| compound | symmetry | case | functional | remark | result |
|---|---|---|---|---|---|
| Pb$_2$MnTiSi$_2$ | C2/m | - | optB88-vdW | - | density of states N(E) averaged over approximately E$_F$ ± 0.2 eV 0.712 states/eV per atom; spin polarization P close to the Fermi level -25.29 %; max. atomic spin moment m$_s$ 3.510 Bohr magnetons |
| CaPd2As2 | I4/mmm | +1% biaxial strain in the (001) plane | PBEsol | - | density of states N(E) averaged over approximately E$_F$ ± 0.2 eV 0.362 states/eV per atom; elastic strain energy 1.221 meV/atom; average in-plane normal stress (+ tensile, − compressive) 1.007 GPa |
| FeB-type titanium monosilicide | - | - | r²SCAN | - | density of states N(E) averaged over approximately E$_F$ ± 0.2 eV 0.260 states/eV per atom |
| Hf2TiNiSi4 | Pm | - | LDA | - | density of states N(E) averaged over approximately E$_F$ ± 0.2 eV 0.522 states/eV per atom |
| NiPd$_2$PtGe$_4$ | Pm | - | r²SCAN | - | density of states N(E) averaged over approximately E$_F$ ± 0.2 eV 0.289 states/eV per atom |
| Sn$_2$Au$_2$CuAg | Immm | ε_[001] = -1.5%, uniaxial | PBE+rVV10L | - | density of states N(E) averaged over approximately E$_F$ ± 0.2 eV 0.339 states/eV per atom |
| rock-salt TaC | Fm-3m | - | LDA | - | density of states N(E) averaged over approximately E$_F$ ± 0.2 eV 0.305 states/eV per atom; Fermi-surface average of v$_F$ 9.843 10⁵ m/s |
| ordered W$_{0.5}$Mo$_{0.5}$ | Cmme | - | PBE | - | density of states N(E) averaged over approximately E$_F$ ± 0.2 eV 0.552 states/eV per atom; Fermi-surface average of v$_F$ 7.215 10⁵ m/s |
| cubic zirconium monophosphide | - | under an applied pressure of 5 GPa | optB88-vdW | - | density of states N(E) averaged over approximately E$_F$ ± 0.2 eV 0.451 states/eV per atom; Fermi-surface average of v$_F$ 8.021 10⁵ m/s |
| Al$_4$CuRh | I422 | ε_[001] = +1%, uniaxial | PBEsol | doubtful: the k-mesh, or the interpolation on it, may be too coarse | density of states N(E) averaged over approximately E$_F$ ± 0.2 eV 0.381 states/eV per atom |
| CaCu5-type Co$_5$Gd | - | ε_[0001] = -4.5%, uniaxial | PBE | - | density of states N(E) averaged over approximately E$_F$ ± 0.2 eV 1.674 states/eV per atom; spin polarization P close to the Fermi level -77.78 %; max. atomic spin moment m$_s$ 6.639 Bohr magnetons; elastic strain energy 14.41 meV/atom; uniaxial stress (tension positive) -6.552 GPa |
| Ti$_2$CSi | R$\bar{3}$m | (0001)-plane biaxial strain: -0.8% | PBE | - | density of states N(E) averaged over approximately E$_F$ ± 0.2 eV 0.460 states/eV per atom; Fermi-surface average of v$_F$ 4.075 10⁵ m/s |
| CuPt$_2$Fe | P4/mmm | - | PBEsol | - | density of states N(E) averaged over approximately E$_F$ ± 0.2 eV 0.770 states/eV per atom; Fermi-surface average of v$_F$ 3.691 10⁵ m/s; spin polarization P close to the Fermi level -60.24 %; max. atomic spin moment m$_s$ 3.133 Bohr magnetons |
| Fe$_6$CoMn | R$\bar{3}$m | - | PBEsol | - | density of states N(E) averaged over approximately E$_F$ ± 0.2 eV 0.970 states/eV per atom; spin polarization P close to the Fermi level 31.58 %; max. atomic spin moment m$_s$ 2.328 Bohr magnetons |
| rock salt cadmium(II) telluride | Fm$\bar{3}$m | - | r²SCAN+D4 | - | density of states N(E) averaged over approximately E$_F$ ± 0.2 eV 0.337 states/eV per atom; Fermi-surface average of v$_F$ 5.178 10⁵ m/s |
| Ni$_5$Sc | P6/mmm | - | LDA | - | density of states N(E) averaged over approximately E$_F$ ± 0.2 eV 1.005 states/eV per atom; spin polarization P close to the Fermi level -32.48 %; max. atomic spin moment m$_s$ 0.368 Bohr magnetons |
| In3GaTe4 | P3m1 | on the lattice of In3GaSe4 | LDA | - | density of states N(E) averaged over approximately E$_F$ ± 0.2 eV 0.047 states/eV per atom |
| Pb$_2$ScPS$_6$ | Fm$\bar{3}$m | under an applied pressure of 2 GPa | vdW-DF2 | - | density of states N(E) averaged over approximately E$_F$ ± 0.2 eV 0.656 states/eV per atom |
| WNbS$_2$Te$_2$ | P$\bar{6}$m2 | under +2.25% shear between [11$\bar{2}$0] and [0001] | rev-vdW-DF2 | - | density of states N(E) averaged over approximately E$_F$ ± 0.2 eV 0.743 states/eV per atom; elastic strain energy 0.618 meV/atom; τ 0.389 GPa |
| Pb$_3$Y | Pm$\bar{3}$m | - | optB88-vdW | - | density of states N(E) averaged over approximately E$_F$ ± 0.2 eV 0.633 states/eV per atom; Fermi-surface average of v$_F$ 6.113 10⁵ m/s; Voigt–Reuss–Hill shear modulus 6.80 GPa; isotropic Young's modulus in the Voigt–Reuss–Hill (VRH) scheme 19.43 GPa; C11 48.21 GPa; C12 44.54 GPa |
| AuNiO2 | P63/mmc | +3% uniaxial strain along [1-100] | PBEsol | - | density of states N(E) averaged over approximately E$_F$ ± 0.2 eV 0.511 states/eV per atom; spin polarization P close to the Fermi level 56.67 %; max. atomic spin moment m$_s$ 0.651 Bohr magnetons; elastic strain energy 3.443 meV/atom; uniaxial stress (tension positive) 3.573 GPa |
| GeNbCSn | P3m1 | - | LDA | - | density of states N(E) averaged over approximately E$_F$ ± 0.2 eV 0.672 states/eV per atom; Fermi-surface average of v$_F$ 3.702 10⁵ m/s |
| NbW3TiN5 | P3m1 | - | r²SCAN | - | density of states N(E) averaged over approximately E$_F$ ± 0.2 eV 0.428 states/eV per atom |
| Pt$_2$TaS$_6$ | C2/m | - | rev-vdW-DF2 | - | density of states N(E) averaged over approximately E$_F$ ± 0.2 eV 0.517 states/eV per atom |